Computed values

Cu2SnCl6, nanosheet by DFT (r2SCAN) -> computed widest DOS gap near the Fermi level E_F 2.810 eV, computed ε(lowest unoccupied) − ε(highest occupied) 1.008 eV
ScAsSe(001) (#62), 9.0 Å film by HISS (remark: doubtful: it includes the strain energy of another functional's geometry) -> surface energy σ 0.65 J m⁻²
Sc3Hf2ZrN6 (C2/m), (010) surface, 9.5 Å film by optB88-vdW -> electronic density of states near the Fermi level (within about 0.2 eV) 0.499 states/eV per atom
Nb4Pt5Sn5 (#82), v_Pt⁰ center (8-fold site), 28-atom cell, from the pure elements by hybrid DFT (HSE06) (remark: doubtful: it includes the strain energy of another functional's geometry) -> defect formation energy 4.78 eV
Cs2ZrCl4Br2 (#12) by DFT-PBEsol -> computed widest DOS gap near the Fermi level E_F 3.195 eV, computed ε(lowest unoccupied) − ε(highest occupied) 3.195 eV
Zr3NbAl2C2(11-20) (#156), 8.1 Å film by DFT (r2SCAN) -> mean nearest-neighbour distance 2.305 angstrom, slab thickness d between the centres of the outermost atoms 6.665 angstrom, shortest interatomic distance d_min 2.064 angstrom
La3BiO (#166), B_O center, 1 in 7 by DFT (r2SCAN) -> electronic density of states near the Fermi level (within about 0.4 eV) 0.945 states/eV per atom
La4GeBiTe2 (#10), Sr_La center (next to 1 Bi, 2 Ge and 3 Te), 1 in 16 by DFT (r2SCAN) -> electronic density of states near the Fermi level (within about 0.4 eV) 0.298 states/eV per atom
Na2ThP2(10-11) (#164), 10.1 Å film by hybrid DFT (HSE06) -> surface energy σ 0.52 J m⁻²
CaMgAuIn (#12) by PET-OMAD-S (machine-learned potential) -> polycrystalline shear modulus in the Voigt-Reuss-Hill approximation 22.35 GPa, Young's modulus (Voigt–Reuss–Hill average) 58.61 GPa, Poisson's ratio ν_H in the Hill approximation 0.311, longitudinal wave velocity of the polycrystalline aggregate 3.482 km/s, aggregate shear-wave velocity V_S 1.824 km/s, θ_D from elastic constants 212.8 K
ZrCo4P2 (P42/mnm) by DFT-PBEsol -> c13 170.5 GPa, c33 403.7 GPa, c44 128.9 GPa, maximum local spin moment 0.250 Bohr magnetons, Poisson's ratio ν_H in the Hill approximation 0.295, longitudinal wave velocity of the polycrystalline aggregate 7.062 km/s
Sc3Cu2Ga9 (Immm), neutral Cu vacancy, 42-atom cell by DFT-PBEsol -> electronic density of states near the Fermi level (within about 0.4 eV) 0.355 states/eV per atom